[transition-state theory on rev-vdW-DF2//r²SCAN+rVV10 (no better than guessing on published processes)] bare Mo(110) versus AlN(0001), with NH2 on three in four of the top Al atoms and NH3 on the rest, initial uptake of MoCl5 after the inhibitor butanal (100 Pa; a full layer wherever it stays), precursor at 10 Pa (remark: this method missed its lab check on sticking probabilities; first steps on ideal surfaces, not a film's selectivity; the limits are for a further step that takes 1 s or no time; this approach missed its lab check on selectivity; uptake on AlN is rough; uptake on Mo(110) is rough): lower bound on the base-10 logarithm of the uptake rate on Mo(110) relative to AlN at 400 °C = -4.4, lower bound on the base-10 logarithm of the uptake rate on Mo(110) relative to AlN at 550 °C = -6.0, upper limit of log10(R_Mo(110)/R_AlN) for uptake at 400 °C = -0.7, upper limit of log10(R_Mo(110)/R_AlN) for uptake at 550 °C = -0.5